Simulation summary

According to r2SCAN meta-GGA, KY3F10-type KYb3F10 has a calculated band gap of 1.18 eV. According to r2SCAN meta-GGA, Al2 Hf1 Sc1 (#123) has a calculated band gap of 0.00 eV. At the HSE06 hybrid DFT level, Mo1 O6 Rb1 U1 (#74) shows a calculated band gap of 0.27 eV. At the HSE06 hybrid DFT level, RaCdF4 (Cmc21) shows a calculated band gap of 5.83 eV. At the HSE06 hybrid DFT level, Br1 Cu1 I1 O2 Sr2 (#107) shows a calculated band gap of 2.50 eV. According to r2SCAN meta-GGA, B1 Ca1 Eu1 O4 (#62) has a calculated band gap of 0.52 eV. According to HSE06 hybrid DFT, F6 K2 Na1 Sc1 (#87) has a calculated band gap of 9.33 eV. At the HSE06 hybrid DFT level, C1 Cs1 O3 Rb1 (#15) shows a calculated band gap of 5.52 eV. At the HSE06 hybrid DFT level, Ge3AsP2 (C2/m) shows a calculated band gap of 1.12 eV. At the r2SCAN meta-GGA level, Ge1 Ni1 Yb1 (#62) shows a calculated band gap of 0.00 eV. According to HSE06 hybrid DFT, Cs5 I4 N2 (#10) has a calculated band gap of 1.66 eV. According to r2SCAN meta-GGA, Nb6 Ni6 Ta1 (#166) has a calculated band gap of 0.00 eV. According to r2SCAN meta-GGA, W2IrB2 (Immm) has a calculated band gap of 0.00 eV. According to HSE06 hybrid DFT, H3 I1 N1 Na1 (#11) has a calculated band gap of 4.61 eV. At the HSE06 hybrid DFT level, H6 Li2 O6 Pt1 (#147) shows a calculated band gap of 4.53 eV. According to HSE06 hybrid DFT, In3 K4 O8 Ru1 (#166) has a calculated band gap of 2.12 eV.